When a Ga atom (bonded to 4 O; 2.39 Å from the defect) at interstitial H (charge -1; as a hydroxyl; nearest metals Ga at 2.4 Å, In at 2.6 Å, In at 2.8 Å, Ga at 2.8 Å and In at 2.8 Å) in low-density non-crystalline InGaZnO4 (mass density 5.53 g/cm³) is calculated with r2SCAN (remark: such values missed their lab check; a learned potential made the glass; the structure isn't a minimum in HSE06; metals trap two of the electrons, and in HSE06 such forms are almost never as stable as charge +1; includes a lasting rearrangement of the glass), the quadrupole coupling C_Q of ⁷¹Ga is 8.1 MHz and the field-gradient asymmetry η is 0.30.
We ran r2SCAN with semicore states on an In atom (bonded to 6 O at 2.13 to 2.32 Å) in non-crystalline In-Zn oxide of metal composition In:Zn = 1:3 (no defects, quench #3) (remark: such values missed their lab check, which had only other elements; a learned potential made the glass) and found that its quadrupole coupling C_Q of ¹¹⁵In is -177 MHz.
We ran B3LYP-D4/C-PCM on the second transition state in the aqueous cleavage of the Si-O bond of SiF3-OB(OH)2 (a cluster model of borosilicate glass) by water (3 further explicit waters, in pure water, associative path; at this point: H transfer) and found that its Si-O distance (bond to the leaving group) is 1.659 Å and its magnitude of the imaginary frequency is 460 cm-1.
When triclinic Mo3Cu2Se4 (P-1) (crystal structure from r²SCAN, cell edges a, b, c in order of increasing length) is calculated with LAK + Boltzmann transport with a constant mean free path (remark: the same calculation in r2SCAN missed its lab check; the mean Hall coefficient's sign depends on the scattering that is assumed; so anisotropic that a polycrystal's value can lie far from the mean), the ordinary weak-field Hall coefficient at 295 K (negative if electron-like) (averaged over directions) is 10.6 ×10⁻¹⁰ m³/C.
We ran B2GP-PLYP-D3(BJ)//ωB97X-D3(BJ) on the gas-phase dissociation Mo(C2Me2)(CO)4 → Mo(CO)4 + MeC≡CMe (C2Me2: 2-butyne) (remark: not checked against measurements) and found that its bond dissociation energy at 0 K is 1.85 eV.
When the etch step (*Si)2(*SiCl)SiCl + MeOH(g) → (*Si)2(*SiCl)Si(OCH3) + HCl(g) (MeOH replacing Cl) on Si(100)-(2×1):Cl with one Cl per dimer atom (periodic slab with a lateral area of 1.18 nm²) is calculated with HSE06-D3(BJ)//r2SCAN+rVV10 with a CCSD(T) cluster correction (remark: r2SCAN+rVV10 missed its lab check on barriers), the activation barrier (from the adsorbed state) is 0.66 eV, the transition-state energy (relative to the separated reactants) is 0.49 eV, the reverse barrier (from the adsorbed products) is 0.37 eV and the overall barrier (largest rise from any state to a later one, desorption included) is 0.66 eV.
We ran ωB97X-D3(BJ) on gaseous Au(CO) (name: carbonylgold) and found that its Hirshfeld charge on the Au atom is 0.01 e, its Hirshfeld charge on the carbonyl ligand is -0.01 e, its Hirshfeld spin population on the Au atom is 0.79 and its Hirshfeld spin population on the carbonyl ligand is 0.21.
We ran ωB97M-V//ωB97X-D3(BJ) on the reaction OsOF3(g) + e⁻ → OsOF2⁻(g) + F(g) (remark: not checked against measurements) and found that its thermochemical threshold energy at 0 K is 1.16 eV.
We ran HSE06 (partly with r2SCAN force constants) + T-matrix and Boltzmann transport on La_Al in wurtzite aluminum nitride (uncharged defects at 1E20/cm3, mean over crystal directions) (remark: the same calculation in r2SCAN missed its lab check; from a small supercell, whose images affect the defect strongly) and found that its reduction of the lattice thermal conductivity at 300 K is 69 % and its added thermal resistivity at 300 K is 6.4 m K/kW.
When the transition state of the gas-phase oxidative addition Ir(CH2CHCH2)(CO)2 + SiH2Cl2 → IrH(CH2CHCH2)(SiHCl2)(CO)2 (singlet path) is calculated with ωB97X-D3(BJ), the magnitude of the imaginary frequency is 78 cm-1 and the total Hirshfeld charge on the first reactant's atoms is 0.05 e.
We ran r2SCAN-D4//ωB97X-D3(BJ) on the gas-phase electron-impact dissociative ionization Zr(NH2) + e⁻ → NH2⁺ + Zr + 2e⁻ (remark: not checked against measurements; a ground state's spin is unsure; an atom's spin-orbit lowering may be too small) and found that its thermochemical threshold energy at 0 K is 15.03 eV.
We ran PBEsol on a lone iridium adatom at a B step on Ir(111) whose edge has copper in every second site (remark: the adatom is metastable, as it's lower once it enters or rearranges the surface; the added element's arrangement is assumed) and found that its energy at the step's foot relative to the terrace is -1.023 eV.
When a Cl atom (bonded to 3 Mo of the surface) of reacted HCl (split into Cl (on Mo) and H (on Mo)) on Mo(110) slab with a p(2×1) array of O adatoms in threefold-coordinated hollows (½ monolayer) (coverage 0.89 × 10¹⁴ cm⁻²) is calculated with PBEsol ΔSCF on r2SCAN+rVV10 geometries (remark: not checked against measurements; other products may be lower), the core-level Cl 2p3/2 binding-energy shift (relative to Cl bonded to H in gaseous HCl, after adding the adsorbate-free surface's work function) is -3.25 eV.
We ran rev-vdW-DF2//r2SCAN+rVV10 on an inhibitor layer of FC6H4NH2 (bound by FC6H4NH2 + OH* → C6H5NF* + H2O) on amorphous Al2O3 with 7.2×10¹⁴ OH/cm² (lateral cell area: 1.11 nm²) (remark: r2SCAN+rVV10 missed its lab check on layers' densities and losses; one patch of a glass that a learned potential made; the full layer is unfavourable at 200 °C and 100 Pa; the slab has a lower form) and found that its reaction energy per added molecule (from 2.7 to 3.6 per nm²) is 0.38 eV and its reaction energy per added molecule (from 3.6 to 4.5 per nm²) is 0.59 eV.
We ran LAK on r2SCAN geometries on Si3Ge (P-4m2) with As on 2.08% of the Ge sites (2.5×10²⁰ cm⁻³) (ordered alloy, periodic array of neutral dopants, at the undoped r2SCAN lattice, no spin-orbit coupling) (remark: not checked against measurements) and found that its energy of the conduction valley at 0.33 of the way from Γ to Z relative to the band edge (undoped host) is 0.156 eV and its change on doping in the energy of the conduction valley at 0.33 of the way from Γ to Z relative to the band edge is 0.021 eV.
When interstitial H in 4H-SiC (P63mc) (4H polytype, charge 0, spin 1/2, about C3v symmetry, nucleus: Si with 4 C at 1.88 to 1.90 Å, 3.65 Å from the atom with the most spin, mean of 3 alike) is calculated with r2SCAN on HSE06 geometries (remark: this charge is never the stable one; the isotropic part lacks core polarization), the isotropic ²⁹Si hyperfine coupling a is -9.05 MHz and the axial ²⁹Si hyperfine coupling b (A∥ = a + 2b) is -0.68 MHz.
When an O vacancy with added F near the interface of La-doped HfO2/SiO2 on Si(001) (0.2 Å into the amorphous HfO2 from interface 2, the first interface of SiO2 with HfO2) is calculated with HISS (remark: one site in one model; includes a wider rearrangement of the stack; a lower structure may be missing; not checked against measurements), the binding energy (positive if bound) relative to a free F atom (Fermi level at the VBM of Si) is 3.80 eV, the binding energy (positive if bound) relative to a free F atom (Fermi level at mid-gap of Si) is 4.51 eV and the binding energy (positive if bound) relative to a free F atom (Fermi level at the CBM of Si) is 5.21 eV.
When the gas-phase reaction HfCl3(OiPr) → HfCl3 + OiPr is calculated with a collision-limit estimate on CCSD(T)//PBE0-D3(BJ) (remark: not checked against measurements), the log10 of an upper bound on the high-pressure rate constant in s⁻¹ (200 °C) is -40.9, the log10 of an upper bound on the high-pressure rate constant in s⁻¹ (300 °C) is -30.5 and the log10 of an upper bound on the high-pressure rate constant in s⁻¹ (400 °C) is -23.2.
When an isolated pair of neutral Cd and Sn atoms (lowest electronic state found, relative to the separate atoms) is calculated with scalar-relativistic Hartree-Fock (remark: not checked against measurements), the interaction energy (1.4 Å apart) is 51.28 eV, the interaction energy (1.5 Å apart) is 33.92 eV, the interaction energy (1.6 Å apart) is 22.67 eV, the interaction energy (1.8 Å apart) is 10.31 eV, the interaction energy (2 Å apart) is 4.652 eV and the interaction energy (2.2 Å apart) is 1.950 eV.
When strontium-doped Hf0.5Zr0.5O2 in the polar Pca2_1 phase, Sr on 3.12% of cation sites with compensating V_O on 1.56% of O sites (ε_biax = -2%, (001) film, one Zr16Hf15SrO63 SQS, monodomain, axes: 1 long, 3 along P (P = 0 in fluorite)) is calculated with LDA (remark: not checked against measurements), the elastic constant C44 is 90 GPa, the elastic constant C55 is 97 GPa and the elastic constant C66 is 136 GPa.
When Sn_Zr in monoclinic zirconia (P21/c) (neutral, 1e20 defects/cm³, axes a < b < c) is calculated with HSE06 (partly with r2SCAN force constants) + T-matrix and Boltzmann transport (remark: the same calculation in r2SCAN missed its lab check; the host's anharmonic force constants fit less well than usual), the lattice thermal conductivity at 300 K (along a) is 9.82 W/(m K), the lattice thermal conductivity at 300 K (along b) is 11.8 W/(m K) and the lattice thermal conductivity at 300 K (perpendicular to a and b) is 8.79 W/(m K).
When a C dangling bond (three Si back bonds) near the interface of SiO2 with the polar faces of 4H-SiC (0.8 Å into the 4H-SiC from interface 2, the C face, (000-1), of 4H-SiC against SiO2, total charge 0, reaction: C-H → bare C + H on a nearby anion) is calculated with RPBE (remark: one path at one site in one model; the same calculation in HSE06 missed its lab check), the forward barrier is 2.71 eV, the reverse barrier is 0.42 eV and the reaction energy (final less initial state) is 2.29 eV.
We ran transition-state theory on r2SCAN+rVV10 on the reaction Mo(CO)6 → Mo(CO)5* + CO at a full inhibitor layer of HCOOH (bound by HCOOH + NH2* → CHO2* + NH3; 4.3 per nm²), less one molecule per cell, on amorphous Si3N4 with 4.3 NH2 and 4.3 NH per nm² (1.16 nm² cell, gas at 10 Pa) (remark: not checked against measurements; its edge-sharing tetrahedra may be unusually reactive; one patch of a glass that a learned potential made; the slab has a lower form; with estimated vibrations) and found that its log10 of the net rate per site in s⁻¹, ignoring competing reactions (150 °C) is -9.1, its log10 of the net rate per site in s⁻¹, ignoring competing reactions (250 °C) is -7.4 and its log10 of the net rate per site in s⁻¹, ignoring competing reactions (350 °C) is -6.1.
When Lu5Pt3 (P63/mcm) (r2SCAN structure) is calculated with r2SCAN with spin–orbit coupling + Boltzmann transport with a constant relaxation time (remark: the same calculation in r2SCAN missed its lab check on Hall coefficients for a constant mean free path; a component's sign depends on the scattering that is assumed), the ordinary weak-field Hall coefficient at 295 K (negative if electron-like) (field along a) is 5.99 ×10⁻¹⁰ m³/C, the ordinary weak-field Hall coefficient at 295 K (negative if electron-like) (field along c) is -3.52 ×10⁻¹⁰ m³/C and the ordinary weak-field Hall coefficient at 295 K (negative if electron-like) (averaged over directions) is 2.82 ×10⁻¹⁰ m³/C.